First-principles data

single-layer WSSe (Se side down) on a NbS2 electrode
functional: r2SCAN+rVV10
unrelaxed work of separation W_sep: 0.347 J m-2
interface distance d: 3.30 angstrom
WF of the contact: 6.29 eV
vacuum level with the sheet relative to that without it: -0.316 eV

hexagonal Co(0001) contact on InF3(0001)
functional: r2SCAN+rVV10 with HSE06 band edges
remark: this method failed a lab check: a barrier's change between two metals on one substrate
n-type Schottky barrier height: 0.955 eV
p-type Schottky barrier height: 5.48 eV

YAg(111) with a Cu(111) overlayer
functional: r2SCAN+rVV10
ideal work of separation (W_sep): 2.61 J m-2
shortest interatomic distance across the interface: 2.57 angstrom
contact potential difference Φ(Cu) − Φ(YAg): 1.49 eV

Ga0.5In0.5As/In0.9375Ga0.0625As0.125P0.875 heterostructure on a (001) InP substrate
functional: HSE06 + spin-orbit coupling
CBM of In0.9375Ga0.0625As0.125P0.875 relative to Ga0.5In0.5As: 0.234 eV
VBM of Ga0.5In0.5As relative to In0.9375Ga0.0625As0.125P0.875: 0.360 eV
computed energy gap of Ga0.5In0.5As: 0.652 eV
computed energy gap of In0.9375Ga0.0625As0.125P0.875: 1.25 eV